{"compound": "chd adsorbed on Al-terminated RuAl(100)", "system": "chd: 1,3-cyclohexadiene", "method": "detailed balance with unit sticking on optB88-vdW//rev-vdW-DF2", "remark": "the same calculation in rev-vdW-DF2 missed its lab check on binding energies", "log10 of the desorption rate constant in s⁻¹ (200 °C)": -0.8, "log10 of the desorption rate constant in s⁻¹ (300 °C)": 2.5, "log10 of the desorption rate constant in s⁻¹ (400 °C)": 4.8}
{"compound": "gas-phase dissociation Te(SMe)2 → Te(SMe) + SMe", "method": "PBE0-D3(BJ)//ωB97X-D3(BJ)", "remark": "not checked against measurements", "bond dissociation energy at 0 K [eV]": 2.12}
{"compound": "reaction Ru(cod)* + O* → Ru* + cyclo[CH(O)CH2CH2CHCHCH2CH2CH]* on Ru(0001)", "system": "cod: 1,5-cyclooctadiene", "method": "RPBE//rev-vdW-DF2", "remark": "this method puts whole depositions too far uphill", "reaction energy (each species adsorbed separately) [eV]": 1.52}
{"compound": "pristine NiAl(110) surface", "system": "etch step NF3(g) → F (on 1 Al) + 2 F (each on 2 Al) + N (on 2 Al and 2 Ni) (NF3 breaking its N-F bond), 0.92 nm² cell", "method": "RPBE//r2SCAN+rVV10", "remark": "not checked against measurements", "adsorption energy before reaction (negative if bound) [eV]": 0.10, "reaction energy (from the separated reactants to the product) [eV]": -8.39}
{"compound": "amorphous InGaZnO4 with a low mass density of 4.75 g cm⁻³", "system": "O atom (bonded to 2 In and 1 Zn; 3.92 Å from the defect) at interstitial H (charge +1; as a hydroxyl; nearest metals Ga at 2.6 Å, In at 2.8 Å, Ga at 2.9 Å, Zn at 3.0 Å and Zn at 3.4 Å)", "method": "r2SCAN", "remark": "such values missed their lab check; a learned potential made the glass", "quadrupole coupling C_Q of ¹⁷O [MHz]": 5.69, "field-gradient asymmetry η": 0.45}
{"compound": "Cu2O", "space_group": "Pn-3m", "system": "Na migration by the interstitial mechanism, path: the lowest for long-range travel, charge +1", "method": "r2SCAN", "remark": "it may have changed its form; not checked against measurements", "migration barrier at -2% biaxial strain in the (001) plane in the most favourable orientation [eV]": 0.051}
{"compound": "monoclinic HfO2", "space_group": "P21/c", "system": "substitutional cobalt on the hafnium site, net spin 3 μB at charge +2 and 2 μB at charge +1, in a metastable form at charge +2", "method": "r2SCAN", "remark": "the same atoms are lower as another defect; the spin is unsure; one charge would lose its carrier to a band; the host itself traps this carrier about as well; this method missed its lab check", "transition level above valence band (+2/+1) [eV]": -0.18, "transition level below conduction band (+2/+1) [eV]": 4.77}
{"compound": "F_O in amorphous In-Ga-Zn-O (In:Ga:Zn = 2:1:2)", "system": "at an O site originally bonded to Zn at 1.93 Å, Zn at 1.93 Å, In at 2.16 Å, In at 2.22 Å, Fermi level at the conduction band minimum, against ½F2 and ½O2", "method": "DD-PBE0", "remark": "a learned potential made the glass; not checked against measurements; one site in one model; includes a lasting rearrangement of the glass", "formation energy (charge -1) [eV]": 0.79}
{"compound": "single Si vacancy at the Si-terminated (111) surface of C54 TiSi2", "system": "top atoms shifted to the lowest form found in the cut's own cell, with a the shortest axis and c the longest", "method": "PBEsol", "remark": "the same calculation in r2SCAN missed its lab check on pure metals' adatoms; its lowest form is 2 × Si vacancy plus Si adatom; a lower path may exist; a lower form of the defect may exist; the path runs obliquely to this direction", "migration barrier (along [-110]) [eV]": 0.87, "activation energy of diffusion, formation plus migration (along [-110], stoichiometric crystal at 300 °C) [eV]": 1.38, "saddle-point energy relative to the unreconstructed defect (along [-110]) [eV]": 0.82, "migration barrier (across [-110]) [eV]": 0.87, "activation energy of diffusion, formation plus migration (across [-110], stoichiometric crystal at 300 °C) [eV]": 1.38, "saddle-point energy relative to the unreconstructed defect (across [-110]) [eV]": 0.82}
{"compound": "polar orthorhombic Hf0.5Zr0.5O2 (space group 29) with a cation-site Sn fraction of 12.5%", "system": "stress-free, one quasi-random Hf14Zr14Sn4O64 cell, single domain, axis 1 the long one and 3 along the polarization as counted from fluorite", "method": "r2SCAN+rVV10", "remark": "not checked against measurements", "elastic constant C44 [GPa]": 91, "elastic constant C55 [GPa]": 81, "elastic constant C66 [GPa]": 126}
{"compound": "a-SiO2 with an OH site density of 4.1 sites/nm²", "system": "GeCl4 adsorbed, 1.45 nm² cell, gas at 10 Pa", "method": "transition-state theory on rev-vdW-DF2//r2SCAN+rVV10", "remark": "not checked against measurements; one patch of a glass that a learned potential made; the reference surface relaxed to a lower form; the slab has a lower form", "log10 of the equilibrium fractional coverage by the intact molecule, ignoring reactions (250 °C)": -7.4}
{"compound": "pristine TiN(100)", "system": "N,N-dimethylaniline adsorbed, 1.16 nm² cell", "method": "transition-state theory on optB88-vdW//r2SCAN+rVV10", "remark": "not checked against measurements", "Arrhenius activation energy of molecular desorption (250 °C) [eV]": 1.31, "log10 of the rate constant of molecular desorption in s⁻¹ (150 °C)": 2.9, "log10 of the rate constant of molecular desorption in s⁻¹ (250 °C)": 6.0, "log10 of the rate constant of molecular desorption in s⁻¹ (350 °C)": 8.0, "log10 of the rate constant of molecular desorption in s⁻¹ (450 °C)": 9.4}
{"compound": "amorphous Ta2O5 with 4.7 OH per nm²", "system": "reaction O-H* + Ru(tmm)(CO)3 → O-Ru(CO)3(tmm·H)* (Ru(tmm)(CO)3 = tricarbonyl(trimethylenemethane)ruthenium) at a full inhibitor layer of aniline (bound by aniline + OH* → C6H6N* + H2O; 3.9 per nm²), less one molecule per cell,, 1.27 nm² cell", "method": "r2SCAN+rVV10", "remark": "not checked against measurements; one patch of a glass that a learned potential made; the slab has a lower form", "transition-state energy (relative to the separated reactants) [eV]": 0.61, "activation barrier (from the adsorbed state) [eV]": 1.24, "shift of the transition-state energy by the inhibitor (inhibited less uninhibited surface, each at its best site) [eV]": 0.35, "reaction energy (from the separated reactants to the adsorbed products) [eV]": -0.61}
{"compound": "reaction Ti(N(CH3)2)2Cl2(g) + 3 Al(CH3)3(g) → Al3Ti(s) + 2 CH3NCH2(g) + 9/2 C2H6(g) + 2 HCl(g)", "method": "rev-vdW-DF2", "remark": "this method missed its lab check, putting depositions too far uphill", "electronic reaction energy [eV]": 1.75, "reaction free energy with each gas at 1 bar (200 °C) [eV]": -0.03, "reaction free energy with each gas at 1 bar (300 °C) [eV]": -0.40, "reaction free energy with each gas at 1 bar (400 °C) [eV]": -0.75}
{"compound": "SiO2/Si0.75Ge0.25(001) stack (unstrained substrate)", "system": "Si atom (bonded to 2 O at 1.62 to 1.64 Å and 2 Si at 2.32 to 2.36 Å; 0.2 Å into the amorphous SiO2 from the interface) in a stack", "method": "r2SCAN ΔSCF on HSE06 geometries", "remark": "atoms' shifts narrowly missed their lab check; one small model of the interface; the alloy is an ordered stand-in; the frozen core made Si's shifts 12% too large in test molecules; includes this model's interface dipole", "core-level Si 2p binding-energy shift (relative to the mean line inside the Si0.75Ge0.25) [eV]": 1.64}
{"compound": "hydroxylated α-Al2O3(0001) termination with 15.3 μ-OH/nm²", "system": "Si atom (in C4H13N2Si; bonded to H and 2 N, and to O of the surface) of the adsorbed product of the step O-H* + SiH(NMe2)3 → O-SiH(NMe2)2* + HNMe2, coverage 0.73 per nm²", "method": "r2SCAN+rVV10", "remark": "the product may have lower forms", "bond length Si-H [Å]": 1.47, "shortest bond length Si-N [Å]": 1.74, "longest bond length Si-N [Å]": 1.76, "bond length Si-O (to the surface) [Å]": 1.63, "height above the adsorbate-free surface's top heavy atom [Å]": 1.8}
{"compound": "rupture of the Si–Cl bond on acid (H3O⁺) hydrolysis of SiCl2(OH)-Cl in water", "system": "3 further explicit waters, etchant at 1 mol/L, associative path", "method": "ωB97M-V/C-PCM//B3LYP-D4", "remark": "this method missed its lab check; probably too high, as the hydronium must stay beside the bond", "Gibbs energy barrier at 25 °C (largest rise from the reactants or any minimum reached first) [kJ/mol]": 85.8, "log10 of the Eyring rate per bond in s⁻¹ (25 °C, 1 mol/L of etchant)": -2.2}
{"compound": "metal-ferroelectric-metal stack of (111)-oriented Pca2_1 Hf0.5Zr0.5O2 and Si-terminated CoSi2(111) at zero bias", "system": "6 cation planes thick, ordered alloy, fluorite-type CoSi2 strained to fit the film, abrupt single-domain model, polarization counted from cubic fluorite", "method": "r2SCAN+rVV10", "remark": "this method missed its lab check; includes any change in the interface's bonding", "change in the electron barrier on polarization switching (pointing away from the electrode minus toward it) [eV]": 0.00, "change in the electron barrier on polarization switching (pointing away from the electrode minus toward it, scaled to a thick film) [eV]": 0.00, "effective screening length [Å]": -0.001}
{"compound": "gas-phase dissociation ZnCl(OMe)⁺ → ZnCl + OCH3⁺ (rearranged)", "method": "ωB97M-V//ωB97X-D3(BJ)", "remark": "not checked against measurements", "dissociation energy at 0 K [eV]": 0.88}
{"compound": "a bilayer of α-In2Se3 (fourfold side up) on α-In2Se3 (fourfold side down) in AbBcA BaCcB stacking", "system": "sites lettered from the bottom, anions in capitals, doped by two symmetric gates, carriers at 300 K, atoms held fixed", "method": "r2SCAN+rVV10", "remark": "not checked against measurements", "share of the carriers on layer 1 from the bottom with 0.3×10¹³ electrons per cm²": 0.49, "share of the carriers on layer 2 from the bottom with 0.3×10¹³ electrons per cm²": 0.51, "share of the carriers on layer 1 from the bottom with 1×10¹³ electrons per cm²": 0.49, "share of the carriers on layer 2 from the bottom with 1×10¹³ electrons per cm²": 0.51, "share of the carriers on layer 1 from the bottom with 3×10¹³ electrons per cm²": 0.49, "share of the carriers on layer 2 from the bottom with 3×10¹³ electrons per cm²": 0.51}
{"compound": "interstitial N at the Σ5 (310)[001] symmetric tilt grain boundary in θ-CuAl2", "system": "one solute atom per 0.91 nm²", "method": "r2SCAN", "remark": "not checked against measurements", "Rice-Wang change in the work of separation per solute atom (negative if embrittling) (solute at its most stable site on either fracture surface) [eV]": -0.35, "change in the work of separation per area (solute at its most stable site on either fracture surface) [J/m²]": -0.06, "free-surface segregation energy from an interstitial site in bulk CuAl2 (negative if bound) (solute at its most stable site on either fracture surface) [eV]": -0.53}
{"compound": "amorphous Ga-Zn mixed oxide with a molar Ga-to-Zn ratio of 1:1", "system": "Ga atom (neighbours O at 1.85, 1.86 and 1.87 Å; H at 1.70 Å; nearest metal Ga at 3.06 Å; 1.7 Å from the defect) at an O vacancy holding one H (charge 0; as H on metal; the missing O was bonded to 2 Ga and 1 Zn; nearest metals Ga at 1.8 Å, Ga at 2.0 Å, Zn at 2.4 Å, Ga at 3.6 Å and Ga at 3.7 Å)", "method": "LAK on r2SCAN geometries", "remark": "a learned potential made the glass; this form is never the stable one in HSE06", "net s spin on the atom (in its PAW sphere) [electrons]": 0.018, "net p spin on the atom (in its PAW sphere) [electrons]": 0.026, "net d spin on the atom (in its PAW sphere) [electrons]": 0.004}
{"compound": "surface reaction WHF5* + H* ⟶ WF5* + H2* on the W(110) slab", "method": "harmonic transition-state theory on optB88-vdW//rev-vdW-DF2", "remark": "the same calculation in rev-vdW-DF2 missed its lab check on barriers; only an estimate, as no saddle converged", "log10 of the forward rate constant in s⁻¹ (200 °C, per site at unit coverages)": 8.1, "log10 of the forward rate constant in s⁻¹ (300 °C, per site at unit coverages)": 9.2, "log10 of the forward rate constant in s⁻¹ (400 °C, per site at unit coverages)": 9.9, "log10 of the backward rate constant in s⁻¹ (300 °C, per site at unit coverages)": 6.3}
{"compound": "asymmetric Σ3 (44-5)/(-2-27)[1-10] tilt grain boundary in CsCl-type IrAl", "method": "LAK + Landauer transport", "remark": "the same calculation in r2SCAN missed its lab check on pure metals' clean boundaries; may not be converged", "specific resistance [fΩ m²]": 12.9, "mean electron reflection probability (incident from the (44-5) grain) [%]": 78.4, "mean electron reflection probability (incident from the (-2-27) grain) [%]": 78.5, "Landauer conductance per area [×10¹⁵ S/m²]": 0.06096}
{"compound": "the (1 1 10)[1-10] symmetric tilt grain boundary in C11b WSi2", "method": "r2SCAN", "shortest Si-Si distance [Å]": 2.42, "shortest Si-W distance [Å]": 2.34, "shortest W-W distance [Å]": 3.07}
{"compound": "4H-SiC", "system": "substitutional aluminum on the silicon site, 4H polytype, hexagonal (h) Si site, charge -1, no free-carrier scattering, 1e20 defects/cm³", "method": "r2SCAN + T-matrix and Boltzmann transport", "remark": "this method missed its lab check on dopants that give free carriers; the defect's scattering is probably a little low", "mean phonon-defect scattering rate (2 THz) [ns⁻¹]": 0.011, "mean phonon-defect scattering rate (3 THz) [ns⁻¹]": 0.053, "mean phonon-defect scattering rate (4 THz) [ns⁻¹]": 0.17, "mean phonon-defect scattering rate (6 THz) [ns⁻¹]": 1.4, "mean phonon-defect scattering rate (8 THz) [ns⁻¹]": 11, "mean phonon-defect scattering rate (12 THz) [ns⁻¹]": 20}
{"compound": "SiH3* on NiSi(010) (Ni/Si termination, cell with b < a < c)", "method": "rev-vdW-DF2", "remark": "this method missed its lab check; a pose with a barely broken bond is lower; some starts fell apart, so it may be short-lived", "formation energy (against SiH4(g) and H2(g)) [eV]": -0.88}
{"compound": "2H-MoS2", "system": "substitutional erbium on the molybdenum site, with the pure elements as reservoirs", "method": "HSE06", "remark": "a hybrid suits this metal reservoir poorly; the guest's 4f shell is frozen; not checked against measurements", "formation energy with Fermi level in mid gap [eV]": 0.46, "most stable charge with Fermi level in mid gap [e]": -1, "formation energy with Fermi level at valence band top (charge -1) [eV]": 1.18, "formation energy with Fermi level at valence band top (charge -2) [eV]": 2.05}
{"compound": "YZnSn2", "space_group": "P4/nmm", "system": "r2SCAN structure", "method": "r2SCAN + spin-orbit coupling", "product ρλ of resistivity and mean free path (constant mean free path, along a) [×10⁻¹⁶ Ω m²]": 14.1, "product ρλ of resistivity and mean free path (constant mean free path, along c) [×10⁻¹⁶ Ω m²]": 23.8, "product ρλ of resistivity and mean free path (constant mean free path, from the conductivity's mean over directions) [×10⁻¹⁶ Ω m²]": 16.4}
{"compound": "aqueous conversion of [AgI(H2O)] (linear, singlet) to [AgI(H2O)2] (T-shaped, singlet)", "system": "balanced by liquid water", "method": "r2SCAN-D4/SMD//B3LYP-D4 with no outer waters", "remark": "not checked against measurements", "standard Gibbs energy change at 25 °C [kJ/mol]": 0.2}
{"compound": "decomposition of surface-bound CN into carbon and N adatoms on Mo(321)", "method": "optB88-vdW//rev-vdW-DF2", "remark": "not checked against measurements", "reaction energy (each species adsorbed separately) [eV]": -0.23}
{"compound": "neutral complex [NbO(C2H3O2)(OH)2(H2O)] in water", "system": "distorted octahedral, singlet, ligand bound by 2 carboxyl O; ligand, in any protonation state: acetate", "method": "B3LYP-D4/C-PCM with no outer waters", "O-H bond length of the most positive H [Å]": 0.971, "zero-point energy [kJ/mol]": 270.7, "coordination number of Nb": 6}